DFT results

Formula, Space group, Case, Functional, Remark, Energy relative to the C2 ordering [meV per atom]
triclinic Cu2S2Se2SnZn, "P1, no. 1", "P1 ordered phase, 50% dissimilar pairs", r2SCAN, -, 5.222
MgCdZnSe2S, P21, -, r2SCAN, -, -1.592
monoclinic ordered MgSnP0.5As1.5, "Cc, no. 9", -, r2SCAN, -, 36.59
triclinic ordered AgGaS0.5Te1.5, "P1, no. 1", "P1 ordered phase, 58% dissimilar pairs", HSE06, doubtful: it includes the strain energy of another functional's geometry, 57.05
triclinic AsB5P2Sb2, "P1, no. 1", "P1 ordered phase, 67% dissimilar pairs", AM05, doubtful: it includes the strain energy of another functional's geometry, 0.757
KAlSeS, P-1, P-1 order with 43% unlike pairs, TM, doubtful: it includes the strain energy of another functional's geometry, -0.831
monoclinic F8LuSrY, "C2/m, no. 12", -, PET-MAD-S 1.6 (machine-learned potential), "doubtful: the cells may differ in a second way, such as a distortion that only some of them made, so their differences needn't come from the stated change", -2.358
orthorhombic Ca2FeP2Ru3Si2, "Iba2, no. 45", -, mBEEF, doubtful: it includes the strain energy of another functional's geometry, -0.058
triclinic Ag2GeS2Se2Sr, "P1, no. 1", "P1 ordered phase, 50% dissimilar pairs", PBEsol, -, 0.659
Cu2CdSnS2Se2, P1, P1 order with 67% unlike pairs, PET-MAD-S 1.6 (machine-learned potential), -, 7.395
tetragonal Li2PbS2Se2Sn, "P-42m, no. 111", "P2 ordered phase, 67% dissimilar pairs", r²SCAN+rVV10, doubtful: it includes the strain energy of another functional's geometry, 8.174
monoclinic ordered Cd0.75Zn0.25Te0.5Se0.5, "Pm, no. 6", "P1 ordered phase, 58% dissimilar pairs", HSE06, doubtful: it includes the strain energy of another functional's geometry, 6.154
monoclinic BiO7SbTe2, "C2/m, no. 12", -, r2SCAN, -, 1.689
Be2Si2P3As, P1, P1 order with 58% unlike pairs, r²SCAN+rVV10, doubtful: it includes the strain energy of another functional's geometry, 42.16
orthorhombic ordered Hf0.5Zr0.5Ta0.5Nb0.5Sn, "Ama2, no. 40", -, mBEEF, doubtful: it includes the strain energy of another functional's geometry, 0.622
triclinic LuS4Te2Y3, "P-1, no. 2", "P-1 ordered phase, 36% dissimilar pairs", HSE06, doubtful: it includes the strain energy of another functional's geometry, -0.066
Zn2Si2PSb2As, P1, P1 order with 50% unlike pairs, PBEsol, -, -2.899
triclinic CdCu2GeSe2Te2, "P1, no. 1", "P1 ordered phase, 67% dissimilar pairs", PBEsol, -, 12.98
triclinic ordered AgAlS0.5Te1.5, "P1, no. 1", "P1 ordered phase, 50% dissimilar pairs", SevenNet-0 (machine-learned potential), -, 0.191
monoclinic C2Sc3Y3, "C2/m, no. 12", "C2/m ordered phase, 61% dissimilar pairs", rev-vdW-DF2, doubtful: it includes the strain energy of another functional's geometry, -7.034
orthorhombic Co2Ge3La2PbSi2, "Iba2, no. 45", -, SOGGA11, doubtful: it includes the strain energy of another functional's geometry, -6.121
orthorhombic ordered LiAlSe0.5S1.5, "Amm2, no. 38", "P1 ordered phase, 50% dissimilar pairs", r2SCAN, -, 132.5
monoclinic ordered CdSiP0.5As1.5, "Cm, no. 8", "P1 ordered phase, 50% dissimilar pairs", LAK, doubtful: it includes the strain energy of another functional's geometry, 103.4